Compound & Symmetry & Theory & Result \\
\hline
Ta4GaC3 (tantalum gallium carbide) & No. 194 & r²SCAN & mean Bader charge (Ta) 1.66 e; mean Bader charge (Ga) -0.67 e; mean Bader charge (C) -2.00 e \\
C11H7Cl3N2O & P-1 & r2SCAN+rVV10 shifted to the HSE06 gap & refractive index at 589 nm (at 41° from c) 1.54; refractive index at 589 nm (at 40° from b) 1.96; refractive index at 589 nm (at 41° from a) 2.01 \\
intermetallic Zr2NiGa3 & No. 8 & r²SCAN & reflectance (450 nm) 48 %; reflectance (550 nm) 47 %; reflectance (633 nm) 47 %; reflectance (650 nm) 48 % \\
BiNbF10 & P-1 & r2SCAN+rVV10 & bulk modulus 16 GPa \\
C3H11MnNO8P2 & P-1 & r2SCAN+U+rVV10 & electron density of states mass 1.0 m_e; effective density of conduction states at 300 K 2.7e+19 per cm³; distance to the next conduction band of its spin 0.44 eV; hole density of states mass 14 m_e; effective density of valence states at 300 K 1.3e+21 per cm³; distance to the next valence band of its spin 0.06 eV \\
intermetallic MnCoNi2 & No. 123 & r²SCAN & reflectance (450 nm) 59 %; reflectance (550 nm) 60 %; reflectance (633 nm) 50 %; reflectance (650 nm) 51 % \\
intermetallic Sr3Pt7In2 & No. 166 & r²SCAN & reflectance (450 nm) 55 %; reflectance (550 nm) 60 %; reflectance (633 nm) 60 %; reflectance (650 nm) 61 % \\
MoO5As & No. 85 & r2SCAN+U+rVV10 & mean Bader charge (Mo) 2.69 e; mean Bader charge (As) 2.91 e; mean Bader charge (O) -1.12 e \\